Relaxed structures from a DFT study of interstitial Ag at the Te core of the Frank partial of interstitial type in CdTe (F-43m)

They can include metastable forms and reference structures, such as a clean host or a free molecule. Learned potentials proposed many of the starting structures, and made any amorphous part.

The defect in the dipole's cell (AgCd312Te312, charge -1), relaxed in r2SCAN:
625
Lattice="24.1519 -24.6526 0.0031 23.9229 24.6526 -0.1369 0 0 18.5481" pbc="T T T"
Cd 22.613 -3.31 -0.052
Cd 41.652 2.267 -0.081
Te 25.304 3.306 -0.054
Te 33.538 3.313 -0.066
Cd 28.024 4.225 -0.055
Cd 35.854 5.04 -0.06
Te 19.857 7.14 -0.072
Te 28.039 7.083 -0.083
Cd 22.579 8.009 -0.079
Cd 30.715 8.1 -0.106
Te 22.672 10.863 -0.095
Te 30.759 10.973 -0.116
Te 14.623 11.658 -0.052
Cd 25.365 11.792 -0.105
Cd 17.402 12.191 -0.078
Te 28.085 18.467 -0.127
Cd 25.531 -22.232 0.041
Te 25.308 -19.41 -0.013
Cd 27.949 -18.444 0.004
Te 27.924 -15.622 -0.013
Cd 30.613 -14.769 0.007
Cd 22.644 -14.664 -0.022
Te 14.698 -12.556 -0.004
Te 30.619 -11.947 -0.026
Cd 33.371 -11.287 -0.036
Cd 25.305 -10.857 -0.034
Te 9.507 -9.504 0.001
Te 33.343 -8.445 -0.04
Cd 12.053 -8.174 0.006
Te 25.334 -8.016 -0.044
Cd 36.129 -7.935 -0.023
Cd 28.039 -7.119 -0.042
Te 12.223 -5.353 0.012
Cd 6.774 -5.089 0.026
Te 36.076 -5.056 0.02
Te 28.09 -4.266 -0.042
Cd 30.83 -3.432 -0.034
Te 6.713 -2.269 0.026
Cd 4.057 -1.37 0.017
Te 30.846 -0.545 -0.001
Cd 33.572 0.351 -0.016
Cd 25.314 0.452 -0.043
Te 17.008 3.334 -0.006
Cd 19.729 4.253 -0.046
Te 11.842 8.578 -0.011
Cd 14.682 8.784 -0.039
Te 4.024 1.449 0.092
Cd 11.807 5.818 0.284
Cd 37.729 1.983 1.074
Cd 40.48 -1.377 2.025
Te 43.099 -2.345 2.131
Cd 13.571 -0.948 2.099
Te 40.228 -5.803 2.185
Cd 42.981 -5.151 2.177
Te 15.979 -4.646 2.225
Cd 8.057 -1.182 2.227
Te 40.329 1.406 2.221
Cd 45.547 2.389 2.161
Te 12.835 4.113 2.2
Cd 32.128 4.272 2.248
Te 37.396 4.511 2.239
Cd 15.615 4.578 2.244
Cd 39.962 5.751 2.157
Te 23.952 7.076 2.242
Te 32.1 7.173 2.211
Cd 26.656 8.013 2.232
Cd 18.577 8.214 2.25
Cd 34.559 8.668 2.159
Te 26.722 10.863 2.214
Te 18.637 11.078 2.238
Te 34.688 11.512 2.18
Cd 21.365 11.862 2.225
Cd 29.389 11.886 2.201
Te 21.405 14.7 2.203
Te 29.451 14.739 2.192
Cd 24.097 15.598 2.197
Cd 16.077 16.033 2.216
Cd 32.04 15.953 2.182
Te 24.105 18.43 2.18
Cd 26.759 19.416 2.187
Cd 24.12 23.231 2.169
Te 24.26 -23.251 2.332
Te 21.411 -19.449 2.307
Cd 24.04 -18.433 2.313
Te 16.014 -16.086 2.309
Te 31.925 -15.779 2.299
Te 23.968 -15.605 2.3
Cd 18.605 -14.906 2.29
Cd 26.627 -14.646 2.306
Te 34.673 -12.302 2.287
Te 18.65 -12.072 2.277
Cd 13.296 -11.785 2.311
Te 26.629 -11.813 2.29
Cd 21.26 -10.926 2.283
Cd 29.331 -10.944 2.297
Te 13.447 -8.95 2.324
Te 37.418 -9.036 2.288
Te 21.299 -8.079 2.271
Te 29.353 -8.105 2.284
Cd 15.932 -7.504 2.265
Cd 32.098 -7.349 2.286
Cd 23.969 -7.083 2.272
Te 8.222 -5.872 2.313
Cd 10.785 -4.577 2.301
Te 32.129 -4.483 2.291
Te 24.008 -4.234 2.263
Cd 18.546 -3.391 2.263
Cd 26.716 -3.322 2.276
Te 2.829 -2.403 2.336
Te 34.885 -0.878 2.347
Te 18.5 -0.512 2.253
Te 26.734 -0.467 2.274
Cd 29.459 0.43 2.313
Cd 21.193 0.472 2.255
Te 8.298 1.613 2.258
Cd 5.558 2.388 2.307
Te 21.158 3.334 2.268
Te 29.43 3.295 2.266
Cd 23.891 4.222 2.264
Te 5.082 5.191 2.298
Cd 7.742 6.05 2.317
Te 15.826 7.512 2.261
Cd 10.515 9.534 2.308
Cd 13.337 12.748 2.274
Cd 34.913 -3.816 2.355
Te 10.838 -1.756 2.446
Cd 37.059 0.026 4.009
Te 39.032 -2.052 4.35
Cd 11.843 5.668 4.316
Cd 38.898 -4.839 4.503
Cd 44.379 -1.422 4.456
Te 44.294 1.386 4.466
Te 16.966 3.336 4.529
Te 41.397 5.068 4.482
Te 28.04 7.083 4.548
Te 35.959 7.896 4.477
Cd 30.716 8.098 4.528
Cd 38.491 9.248 4.49
Te 22.669 10.861 4.545
Te 30.758 10.97 4.517
Cd 25.363 11.794 4.532
Cd 33.294 12.308 4.5
Te 25.42 14.638 4.515
Te 17.368 15.007 4.535
Cd 28.083 15.64 4.507
Cd 20.114 15.704 4.521
Te 20.121 18.523 4.494
Te 28.106 18.48 4.496
Cd 22.806 19.409 4.496
Te 22.852 22.237 4.479
Cd 25.614 -22.247 4.594
Te 25.34 -19.423 4.619
Cd 20.085 -18.527 4.622
Cd 27.987 -18.465 4.631
Te 20.003 -15.714 4.613
Te 27.937 -15.639 4.612
Cd 30.633 -14.802 4.617
Cd 22.633 -14.66 4.614
Te 14.698 -12.565 4.622
Te 30.623 -11.974 4.608
Te 22.625 -11.826 4.605
Cd 17.246 -11.257 4.59
Cd 33.378 -11.317 4.625
Cd 25.295 -10.853 4.605
Te 9.499 -9.507 4.641
Te 33.341 -8.47 4.604
Te 17.344 -8.411 4.554
Cd 12.044 -8.179 4.638
Te 25.327 -8.012 4.596
Cd 36.123 -7.944 4.611
Cd 19.921 -7.17 4.591
Cd 28.031 -7.113 4.601
Te 12.182 -5.346 4.648
Cd 6.798 -5.066 4.605
Te 19.95 -4.311 4.575
Te 28.087 -4.262 4.599
Cd 14.655 -3.817 4.606
Cd 30.827 -3.428 4.609
Cd 22.622 -3.311 4.579
Te 6.814 -2.238 4.56
Cd 4.134 -1.382 4.625
Te 22.619 -0.454 4.566
Te 30.844 -0.542 4.641
Cd 17.02 0.347 4.56
Cd 33.571 0.349 4.627
Cd 25.334 0.455 4.591
Te 4.119 1.443 4.574
Cd 41.642 2.269 4.56
Te 25.304 3.308 4.583
Te 33.537 3.312 4.571
Cd 19.697 4.246 4.573
Cd 28.024 4.226 4.582
Cd 35.851 5.042 4.579
Te 9.068 5.126 4.613
Te 19.851 7.133 4.57
Cd 22.573 8.006 4.56
Te 11.847 8.459 4.566
Cd 14.671 8.751 4.58
Te 14.609 11.629 4.588
Cd 17.386 12.174 4.556
Te 36.071 -5.064 4.658
Te 14.485 -0.968 4.68
Cd 9.565 2.343 4.765
Ag 10.936 -1.705 5.095
Te 12.378 2.01 5.455
Cd 37.725 1.985 5.686
Cd 40.475 -1.38 6.664
Te 40.221 -5.811 6.821
Cd 42.973 -5.153 6.813
Te 16.076 -4.784 6.849
Te 43.094 -2.347 6.772
Cd 45.573 2.385 6.758
Te 12.866 4.454 6.757
Cd 15.769 4.52 6.848
Cd 39.955 5.755 6.793
Te 32.096 7.17 6.848
Cd 34.557 8.658 6.8
Te 26.72 10.858 6.848
Te 34.683 11.5 6.816
Cd 29.386 11.875 6.835
Te 21.399 14.693 6.839
Te 29.434 14.726 6.828
Cd 24.091 15.595 6.831
Cd 32.014 15.939 6.817
Te 24.109 18.429 6.811
Cd 26.765 19.417 6.808
Cd 24.14 23.236 6.778
Te 24.29 -23.244 6.888
Te 21.411 -19.453 6.932
Cd 24.037 -18.434 6.923
Te 16.006 -16.082 6.949
Te 31.928 -15.792 6.93
Te 23.97 -15.606 6.926
Cd 18.598 -14.903 6.929
Cd 26.634 -14.651 6.924
Te 34.679 -12.406 6.915
Te 18.638 -12.069 6.919
Cd 13.295 -11.811 6.941
Te 26.627 -11.817 6.92
Cd 29.331 -10.953 6.921
Cd 21.251 -10.929 6.922
Te 37.406 -9.052 6.923
Te 13.442 -8.979 6.948
Te 21.292 -8.081 6.912
Te 29.354 -8.111 6.916
Cd 15.97 -7.629 6.891
Cd 32.1 -7.351 6.921
Cd 23.961 -7.081 6.913
Te 8.146 -5.891 6.949
Te 32.132 -4.484 6.928
Te 24.004 -4.232 6.904
Cd 18.572 -3.372 6.9
Cd 26.712 -3.32 6.916
Te 2.853 -2.399 6.928
Cd 7.979 -1.316 6.939
Te 18.539 -0.493 6.863
Te 26.729 -0.465 6.92
Cd 21.222 0.477 6.88
Te 40.317 1.403 6.858
Cd 5.329 2.404 6.937
Te 21.142 3.341 6.893
Te 29.428 3.294 6.903
Cd 23.878 4.222 6.896
Cd 32.128 4.269 6.886
Te 37.394 4.504 6.875
Te 5.117 5.221 6.942
Te 23.96 7.075 6.873
Te 15.801 7.474 6.902
Cd 26.662 8.008 6.866
Cd 18.557 8.199 6.89
Cd 10.548 9.4 6.923
Te 18.621 11.063 6.876
Cd 21.351 11.853 6.862
Cd 13.323 12.734 6.906
Cd 16.065 16.025 6.851
Cd 10.752 -4.729 6.979
Cd 34.916 -3.812 6.993
Te 34.901 -0.871 6.986
Cd 29.454 0.43 6.954
Te 7.989 1.482 6.955
Cd 7.818 6.048 6.959
Cd 12.436 0.145 7.595
Te 10.584 -2.004 7.703
Cd 37.059 0.033 8.676
Te 14.739 -1.154 8.857
Te 39.031 -2.054 8.991
Cd 38.9 -4.841 9.143
Cd 44.4 -1.419 9.083
Te 44.32 1.39 9.077
Te 41.4 5.067 9.111
Te 35.96 7.891 9.117
Cd 38.488 9.254 9.134
Cd 33.288 12.295 9.136
Cd 28.071 15.626 9.146
Te 20.124 18.526 9.126
Te 28.069 18.461 9.136
Cd 22.809 19.418 9.124
Te 22.878 22.247 9.1
Cd 25.482 -22.233 9.229
Te 25.31 -19.408 9.249
Cd 20.087 -18.525 9.248
Cd 27.959 -18.455 9.244
Te 20.003 -15.712 9.247
Te 27.93 -15.63 9.242
Cd 30.629 -14.797 9.238
Cd 22.637 -14.664 9.242
Te 30.627 -11.971 9.233
Te 22.625 -11.83 9.239
Cd 17.245 -11.272 9.248
Cd 33.39 -11.34 9.225
Cd 25.295 -10.857 9.236
Te 33.343 -8.489 9.229
Te 17.344 -8.427 9.231
Te 25.327 -8.015 9.23
Cd 36.122 -7.949 9.248
Cd 19.916 -7.172 9.232
Cd 28.03 -7.116 9.231
Te 19.951 -4.31 9.219
Te 28.087 -4.264 9.233
Cd 14.66 -3.99 9.162
Cd 30.827 -3.43 9.244
Cd 22.622 -3.306 9.224
Te 22.601 -0.45 9.219
Cd 17.109 0.416 9.19
Cd 25.319 0.453 9.237
Te 3.96 1.429 9.21
Cd 41.666 2.27 9.175
Te 25.297 3.307 9.214
Te 33.538 3.31 9.21
Te 16.955 3.383 9.232
Cd 28.019 4.223 9.217
Cd 19.701 4.258 9.209
Cd 35.856 5.033 9.219
Te 19.869 7.144 9.202
Te 28.036 7.08 9.187
Cd 22.589 8.008 9.191
Cd 30.712 8.092 9.167
Te 11.833 8.293 9.198
Cd 14.633 8.735 9.225
Te 22.675 10.862 9.177
Te 30.753 10.962 9.155
Te 14.586 11.611 9.221
Cd 25.366 11.789 9.166
Cd 17.365 12.166 9.189
Te 25.41 14.632 9.151
Te 17.361 15.002 9.168
Cd 20.106 15.705 9.154
Te 14.687 -12.559 9.271
Te 9.489 -9.524 9.27
Cd 12.058 -8.259 9.292
Te 12.181 -5.443 9.319
Cd 6.756 -5.09 9.274
Te 36.071 -5.069 9.293
Te 6.676 -2.279 9.275
Cd 4.025 -1.39 9.293
Te 30.844 -0.544 9.277
Cd 33.572 0.348 9.261
Te 8.999 4.987 9.271
Cd 9.312 2.121 9.379
Cd 11.759 5.436 9.489
Te 12.015 1.738 9.83
Cd 37.749 1.975 10.364
Cd 13.183 -0.508 11.129
Cd 40.49 -1.376 11.293
Cd 42.982 -5.148 11.448
Te 43.111 -2.34 11.401
Cd 45.527 2.389 11.408
Cd 39.967 5.75 11.429
Cd 34.557 8.662 11.437
Cd 24.108 23.237 11.438
Te 31.932 -15.781 11.544
Te 34.68 -12.399 11.534
Cd 29.332 -10.948 11.545
Te 21.296 -8.084 11.549
Te 29.354 -8.108 11.548
Cd 32.103 -7.361 11.545
Cd 23.966 -7.085 11.549
Te 40.23 -5.808 11.457
Te 16.04 -4.751 11.509
Te 24.009 -4.235 11.541
Cd 18.553 -3.384 11.532
Te 18.486 -0.5 11.534
Cd 21.183 0.47 11.535
Te 40.36 1.408 11.488
Te 21.145 3.335 11.525
Te 29.426 3.295 11.538
Cd 23.881 4.219 11.531
Cd 32.127 4.27 11.523
Te 37.402 4.508 11.516
Cd 7.748 6.056 11.54
Te 23.954 7.073 11.516
Te 32.096 7.171 11.486
Te 15.908 7.621 11.534
Cd 26.657 8.005 11.506
Cd 18.65 8.288 11.521
Cd 10.562 9.405 11.495
Te 26.717 10.855 11.487
Te 18.665 11.137 11.51
Te 34.681 11.505 11.458
Cd 21.396 11.894 11.496
Cd 29.383 11.871 11.475
Cd 13.325 12.738 11.544
Te 21.413 14.726 11.475
Te 29.43 14.721 11.465
Cd 24.105 15.613 11.47
Cd 32.016 15.92 11.456
Cd 16.07 16.027 11.487
Te 24.1 18.443 11.451
Cd 26.758 19.416 11.455
Te 24.24 -23.244 11.552
Te 21.395 -19.448 11.57
Te 29.206 -19.418 11.58
Cd 24.02 -18.428 11.563
Te 16.013 -16.086 11.584
Te 23.965 -15.601 11.564
Cd 18.607 -14.909 11.572
Cd 26.627 -14.646 11.555
Te 18.645 -12.075 11.57
Cd 13.294 -11.807 11.601
Te 26.628 -11.813 11.553
Cd 21.257 -10.932 11.56
Te 13.44 -8.975 11.632
Te 37.411 -9.048 11.56
Cd 15.955 -7.598 11.553
Te 8.149 -5.913 11.589
Te 32.129 -4.493 11.561
Cd 34.912 -3.822 11.627
Cd 26.716 -3.323 11.553
Te 2.816 -2.402 11.62
Cd 7.993 -1.336 11.575
Te 34.884 -0.882 11.623
Te 26.731 -0.467 11.555
Cd 29.455 0.43 11.589
Te 7.743 1.448 11.602
Cd 5.12 2.419 11.567
Cd 15.771 4.706 11.559
Cd 10.744 -4.736 11.653
Te 10.732 -1.936 11.799
Te 13.003 4.5 11.787
Cd 37.057 0.025 13.285
Te 39.039 -2.047 13.619
Te 14.483 -1.01 13.631
Cd 44.383 -1.413 13.73
Te 44.323 1.396 13.749
Cd 30.625 -14.781 13.845
Cd 33.39 -11.333 13.846
Cd 38.904 -4.834 13.775
Te 19.951 -4.312 13.848
Cd 14.636 -3.836 13.789
Te 22.605 -0.454 13.848
Cd 17.002 0.394 13.842
Cd 41.667 2.269 13.834
Te 33.538 3.312 13.846
Te 17.006 3.372 13.844
Te 41.399 5.067 13.756
Te 19.871 7.146 13.844
Te 28.038 7.082 13.825
Te 35.96 7.894 13.754
Cd 22.591 8.01 13.84
Cd 30.714 8.097 13.805
Cd 14.656 8.775 13.833
Cd 38.495 9.242 13.771
Te 22.677 10.865 13.817
Te 30.757 10.969 13.794
Cd 25.369 11.791 13.808
Cd 17.394 12.193 13.831
Cd 33.291 12.311 13.778
Te 25.413 14.633 13.789
Te 17.374 15.026 13.811
Cd 28.075 15.625 13.788
Cd 20.12 15.718 13.796
Te 20.128 18.537 13.768
Te 28.068 18.46 13.778
Cd 22.813 19.424 13.774
Te 22.859 22.252 13.761
Cd 25.431 -22.24 13.896
Te 25.287 -19.412 13.889
Cd 20.086 -18.526 13.897
Cd 27.925 -18.436 13.888
Te 20.008 -15.714 13.893
Te 27.927 -15.616 13.878
Cd 22.641 -14.663 13.888
Te 14.702 -12.571 13.912
Te 30.626 -11.957 13.862
Te 22.63 -11.829 13.879
Cd 17.247 -11.255 13.891
Cd 25.301 -10.858 13.875
Te 9.495 -9.505 13.917
Te 33.347 -8.48 13.86
Te 17.342 -8.408 13.882
Cd 12.039 -8.174 13.947
Te 25.33 -8.016 13.868
Cd 36.127 -7.941 13.884
Cd 19.921 -7.172 13.868
Cd 28.034 -7.118 13.869
Cd 6.765 -5.123 13.92
Te 36.076 -5.062 13.93
Te 28.088 -4.266 13.872
Cd 30.828 -3.431 13.877
Cd 22.622 -3.311 13.858
Te 6.753 -2.307 13.922
Cd 4.1 -1.392 13.93
Te 30.841 -0.544 13.913
Cd 33.567 0.35 13.899
Cd 25.323 0.454 13.869
Te 3.907 1.423 13.905
Cd 8.942 2.385 13.929
Te 25.299 3.308 13.852
Cd 28.021 4.225 13.855
Cd 19.746 4.256 13.857
Cd 35.855 5.04 13.854
Te 8.992 5.196 13.914
Cd 11.761 5.753 13.907
Te 11.821 8.551 13.907
Te 14.616 11.654 13.864
Te 12.164 -5.347 14.003
Te 11.688 1.797 14.132
Cd 11.557 -1.06 14.336
Cd 37.738 1.982 14.96
Cd 40.479 -1.375 15.935
Te 43.1 -2.336 16.047
Te 40.23 -5.795 16.096
Cd 42.983 -5.142 16.089
Te 16.016 -4.682 16.13
Te 18.487 -0.498 16.138
Te 40.332 1.408 16.128
Cd 45.556 2.384 16.078
Cd 39.962 5.749 16.071
Te 32.097 7.173 16.124
Cd 26.665 8.011 16.145
Cd 34.557 8.666 16.073
Te 26.725 10.861 16.126
Te 18.633 11.079 16.148
Te 34.686 11.509 16.093
Cd 21.365 11.861 16.133
Cd 29.391 11.882 16.113
Te 21.405 14.7 16.113
Te 29.445 14.734 16.105
Cd 24.096 15.6 16.108
Cd 16.079 16.043 16.128
Cd 32.028 15.954 16.101
Te 24.107 18.433 16.091
Cd 26.763 19.415 16.104
Cd 24.128 23.244 16.075
Te 21.401 -19.453 16.215
Te 29.196 -19.401 16.215
Cd 24.023 -18.429 16.216
Te 16.015 -16.087 16.226
Te 31.889 -15.695 16.206
Te 23.974 -15.602 16.206
Cd 18.604 -14.902 16.211
Cd 26.638 -14.646 16.206
Te 34.676 -12.305 16.197
Te 18.646 -12.067 16.211
Cd 13.298 -11.798 16.224
Te 26.634 -11.814 16.195
Cd 29.339 -10.953 16.188
Cd 21.26 -10.929 16.199
Te 13.454 -8.966 16.243
Te 37.42 -9.027 16.2
Te 21.298 -8.081 16.189
Te 29.359 -8.111 16.186
Cd 15.945 -7.534 16.186
Cd 32.104 -7.353 16.176
Cd 23.968 -7.084 16.187
Te 8.171 -5.874 16.247
Te 32.134 -4.485 16.195
Te 24.005 -4.234 16.18
Cd 18.558 -3.376 16.159
Cd 26.713 -3.323 16.189
Te 2.836 -2.4 16.242
Cd 8.078 -1.422 16.238
Te 26.727 -0.468 16.192
Cd 29.452 0.429 16.227
Cd 21.182 0.47 16.155
Te 7.697 1.397 16.217
Cd 5.094 2.439 16.241
Te 21.159 3.335 16.18
Te 29.427 3.295 16.176
Cd 23.892 4.22 16.174
Cd 32.127 4.272 16.159
Te 37.399 4.501 16.15
Cd 15.919 4.558 16.213
Cd 7.7 6.161 16.196
Te 23.963 7.074 16.157
Te 15.804 7.516 16.169
Cd 18.578 8.22 16.156
Cd 10.496 9.521 16.212
Cd 13.337 12.76 16.181
Te 24.274 -23.238 16.26
Cd 10.709 -4.536 16.304
Cd 34.917 -3.812 16.264
Te 34.896 -0.872 16.255
Te 13 4.743 16.397
Te 10.757 -1.778 16.843
Te 12.018 2.158 16.856
Cd 37.055 0.033 17.938
Te 14.493 -0.882 18.104
Cd 9.261 2.492 18.227
Te 39.032 -2.046 18.261
Cd 38.904 -4.832 18.416
Cd 14.642 -3.721 18.416
Cd 44.393 -1.417 18.369
Te 44.308 1.391 18.39
Te 41.401 5.065 18.394
Te 35.963 7.896 18.388
Cd 38.493 9.257 18.406
Cd 33.294 12.313 18.412
Te 25.416 14.634 18.426
Te 17.378 15.022 18.446
Cd 28.079 15.63 18.423
Cd 20.125 15.714 18.432
Te 20.129 18.532 18.404
Cd 22.813 19.419 18.409
Te 22.868 22.246 18.392
Cd 20.09 -18.53 18.538
Te 20.012 -15.718 18.525
Te 22.635 -11.83 18.516
Cd 17.239 -11.229 18.521
Te 17.329 -8.38 18.509
Cd 19.917 -7.164 18.503
Te 19.939 -4.304 18.487
Te 22.593 -0.452 18.481
Cd 17.022 0.316 18.492
Te 9.046 5.254 18.496
